Calculations on AgIn2 in Fm-3m with DFT-LDA yield a lowest zone-center optical phonon frequency (negative if imaginary) of 111.7 cm⁻¹.
Calculations on SnHf2SiO8 in Immm with SevenNet-l3i5 (machine-learned potential) yield a lowest zone-center optical phonon frequency (negative if imaginary) of 69.91 cm⁻¹.
With DFT (PBEsol), we obtain for ZnCuGaAl in Cmme a lowest zone-center optical phonon frequency (negative if imaginary) of 57.44 cm⁻¹, an e-ph coupling constant of 0.510 and an electronic mean free path at T = 300 K of 10.48 nm.
Calculations on Al in R-3m with PET-OMat-S (machine-learned potential) yield a lowest zone-center optical phonon frequency (negative if imaginary) of -50.37 cm⁻¹.
Calculations on Mo2S2SeTe in Cm (-1% biaxial strain in the (100) plane) with r²SCAN+D3(BJ) yield a lowest zone-center optical phonon frequency (negative if imaginary) of 112.6 cm⁻¹.
With DFT (PBEsol), we obtain for TaNb3C3 in R3m a lowest zone-center optical phonon frequency (negative if imaginary) of 74.02 cm⁻¹, a phonon contribution to the basal-plane electrical resistivity at 300 K of 67.06 μΩ·cm, a ρc (phonon-limited, 300 K) of 107.9 μΩ·cm, an e-ph coupling constant of 0.556 and an electronic mean free path at T = 300 K of 3.997 nm.
With r²SCAN+D3(BJ), we obtain for Zn3InAlS6 in R3m a lowest zone-center optical phonon frequency (negative if imaginary) of 33.52 cm⁻¹.
With PET-OMat-S (machine-learned potential), we obtain for ordered Ba2Zn0.5Cd0.5 in Cmmm (-4.5% biaxial strain in the (001) plane, other dimensions held) a lowest zone-center optical phonon frequency (negative if imaginary) of 32.00 cm⁻¹.
Calculations on Cs4BiAsSb4 in Fmm2 (on the lattice of Fr4BiAsSb4) with PET-MAD-S 1.6 (machine-learned potential) yield a lowest zone-center optical phonon frequency (negative if imaginary) of 20.30 cm⁻¹.
Calculations on N in P42/mnm (at 3 GPa) with r²SCAN+D3(BJ) yield a lowest zone-center optical phonon frequency (negative if imaginary) of 98.58 cm⁻¹.
Calculations on NaIn2GaI4 in P2/m (-0.75% uniaxial strain along [001]) with DFT (PBEsol) yield a lowest zone-center optical phonon frequency (negative if imaginary) of 23.35 cm⁻¹.
Calculations on alpha-TiPt (+2.25% shear strain between [100] and [010]) with r2SCAN meta-GGA yield a lowest zone-center optical phonon frequency (negative if imaginary) of 70.32 cm⁻¹.